DFT results

Compound & Symmetry & Functional & Remark & Density of states within about 0.2 eV of the Fermi level [states/eV per atom] & Largest spin moment on one atom [μB] \\
\hline
Mo4CrMn3 & P4/mmm & DFT-PBEsol & - & 1.284 & 0.000 \\
Mo3CrN4 & R-3m & DFT-r2SCAN & doubtful & 0.478 & 2.801 \\